Simulation summary

DFT-PBEsol predicts that FeNiF₆ (#148) (at a pressure of 4 GPa) has an electronic density of states near the Fermi level (within about 0.2 eV) of 0.269 states/eV per atom, a spin polarization around the Fermi energy of 66.37 % and a maximum local spin moment of 3.488 Bohr magnetons.
revTPSS gives SnSb₃ (#139) an electronic density of states near the Fermi level (within about 0.2 eV) of 0.478 states/eV per atom and an energy difference ΔE with respect to the R3̄m phase of 19.23 meV/atom.
BEEF-vdW predicts that Y₄PtAl₃ (#25) has an electronic density of states near the Fermi level (within about 0.2 eV) of 0.851 states/eV per atom.
MVS predicts that Ni₃Sb₄ (#12) (at a pressure of 7.5 GPa) has an electronic density of states near the Fermi level (within about 0.2 eV) of 0.457 states/eV per atom.
TPSS predicts that MoP (#194) ((0001)-plane biaxial strain: -2%) has an electronic density of states near the Fermi level (within about 0.2 eV) of 0.424 states/eV per atom and a ⟨vF⟩ of 5.996 10⁵ m/s.
DFT (r2SCAN) gives Ni₂AgCu₅ (#12) ((010)-plane biaxial strain: -2%) an electronic density of states near the Fermi level (within about 0.2 eV) of 0.463 states/eV per atom, a spin polarization around the Fermi energy of -26.85 %, a maximum local spin moment of 0.409 Bohr magnetons and an average in-plane stress (tensile positive) of -5.434 GPa.
r2SCAN+rVV10 gives SrPdS₂O (#63) an electronic density of states near the Fermi level (within about 0.2 eV) of 0.408 states/eV per atom.
DFT-PBEsol predicts that TiSi (#221) has an electronic density of states near the Fermi level (within about 0.2 eV) of 1.541 states/eV per atom and a ⟨vF⟩ of 2.575 10⁵ m/s.
LAK gives Mo₂VSi₂ (#127) an electronic density of states near the Fermi level (within about 0.2 eV) of 0.651 states/eV per atom.
v2-sregTM gives TaNi2 (Cmmm) an electronic density of states near the Fermi level (within about 0.2 eV) of 1.190 states/eV per atom.
rev-vdW-DF2 gives MgHf₂C (#160) an electronic density of states near the Fermi level (within about 0.2 eV) of 0.625 states/eV per atom and a ⟨vF⟩ of 3.326 10⁵ m/s.
SCAN+rVV10 gives AuIn4 (I41/a) (on the lattice of AuSn4) an electronic density of states near the Fermi level (within about 0.2 eV) of 0.408 states/eV per atom.
DFT (r2SCAN) predicts that NiRuF₆ (#149) (-2% axial strain in the [11̄00] direction) has an electronic density of states near the Fermi level (within about 0.2 eV) of 0.620 states/eV per atom, a spin polarization around the Fermi energy of -100 %, a maximum local spin moment of 1.770 Bohr magnetons, a ΔE vs. the undeformed cell of 1.457 meV/atom and an axial stress under uniaxial loading (tensile positive) of -1.695 GPa.
DFT (r2SCAN) predicts that Ti₂Rh (#139) (at a pressure of 2.5 GPa) has an electronic density of states near the Fermi level (within about 0.2 eV) of 0.410 states/eV per atom and a ⟨vF⟩ of 4.559 10⁵ m/s.
DFT (r2SCAN) predicts that Zr₄N₅ (#87) ((001)-plane biaxial strain: +1.6%) has an electronic density of states near the Fermi level (within about 0.2 eV) of 0.219 states/eV per atom, a ΔE vs. the undeformed cell of 5.063 meV/atom and an average in-plane stress (tensile positive) of 3.597 GPa.
HISS+SOC predicts that TiPt₃Li₂ (#65) (in the unit cell of TiPt₃Au₂) has an electronic density of states near the Fermi level (within about 0.2 eV) of 0.305 states/eV per atom.
WC gives L12 Pt₃Ag (#221) (+1% axial strain in the [110] direction) (remark: doubtful) an electronic density of states near the Fermi level (within about 0.2 eV) of 0.949 states/eV per atom.
DFT-PBEsol gives Sr2RhCdN (P4/mmm) (+1% uniaxial strain along [001]) an electronic density of states near the Fermi level (within about 0.2 eV) of 0.399 states/eV per atom, a ΔE vs. the undeformed cell of 1.505 meV/atom and an axial stress under uniaxial loading (tensile positive) of 2.309 GPa.
DFT-PBEsol predicts that In₃PAs₂ (#164) (remark: doubtful) has an electronic density of states near the Fermi level (within about 0.2 eV) of 0.483 states/eV per atom.
DFT-PBEsol gives Ti5Al2C3 (R-3m) (remark: doubtful) an electronic density of states near the Fermi level (within about 0.2 eV) of 0.310 states/eV per atom.
DFT-PBEsol predicts that RuCo4Al5 (Cmmm) (-1.6% biaxial strain in the (001) plane) has an electronic density of states near the Fermi level (within about 0.2 eV) of 0.333 states/eV per atom, a ΔE vs. the undeformed cell of 7.372 meV/atom and an average in-plane stress (tensile positive) of -6.090 GPa.
DFT (r2SCAN) gives BaAl (P-1) an electronic density of states near the Fermi level (within about 0.2 eV) of 0.594 states/eV per atom, a modulus of rigidity (Hill average) of 13.67 GPa, a VRH Young's modulus of 34.49 GPa, a ν (Hill average) of 0.261, a polycrystalline longitudinal sound velocity of 3.344 km/s and a polycrystalline transverse sound velocity of 1.902 km/s.
MS1 predicts that Sc₂InO (#166) (at a pressure of 1.5 GPa) has an electronic density of states near the Fermi level (within about 0.2 eV) of 0.305 states/eV per atom and a ⟨vF⟩ of 5.032 10⁵ m/s.
v2-sregTM predicts that YLuP (#129) has an electronic density of states near the Fermi level (within about 0.2 eV) of 0.648 states/eV per atom.
DFT-PBEsol gives Au3Pt4Si (P4/mmm) (at 9 GPa) an electronic density of states near the Fermi level (within about 0.2 eV) of 0.497 states/eV per atom.
DFT-PBEsol predicts that Ca2ZnSb2 (C2/m) (+1% biaxial strain in the (010) plane) has an electronic density of states near the Fermi level (within about 0.2 eV) of 0.174 states/eV per atom, a ΔE vs. the undeformed cell of 1.324 meV/atom and an average in-plane stress (tensile positive) of 0.809 GPa.
hybrid DFT (HSE06) predicts that Ti3Sn (Pm-3m) (-1.6% biaxial strain in the (001) plane) (remark: doubtful: the average over energy may be far from the value at the Fermi level itself, and can even change the other way) has an electronic density of states near the Fermi level (within about 0.2 eV) of 0.754 states/eV per atom.
DFT-PBEsol gives Pb3HgTe4 (P4/mmm) (remark: doubtful: the average over energy may be far from the value at the Fermi level itself, and can even change the other way) an electronic density of states near the Fermi level (within about 0.2 eV) of 0.389 states/eV per atom.
DFT (r2SCAN) predicts that V₃PtB₄ (#47) ((001)-plane biaxial strain: -1.5%) has an electronic density of states near the Fermi level (within about 0.2 eV) of 0.770 states/eV per atom, a ΔE vs. the undeformed cell of 5.279 meV/atom and an average in-plane stress (tensile positive) of -5.666 GPa.
DFT (r2SCAN) predicts that Ag2CuInS4 (I-42m) (+0.8% biaxial strain in the (001) plane) (remark: doubtful: the average over energy may be far from the value at the Fermi level itself, and can even change the other way) has an electronic density of states near the Fermi level (within about 0.2 eV) of 0.704 states/eV per atom.
WC predicts that Ti₆O (#162) (+2% axial strain in the [0001] direction) has an electronic density of states near the Fermi level (within about 0.2 eV) of 0.814 states/eV per atom.
rSCAN gives TiPt₂Al₄ (#166) an electronic density of states near the Fermi level (within about 0.2 eV) of 0.507 states/eV per atom, a spin polarization around the Fermi energy of 62.48 % and a maximum local spin moment of 0.789 Bohr magnetons.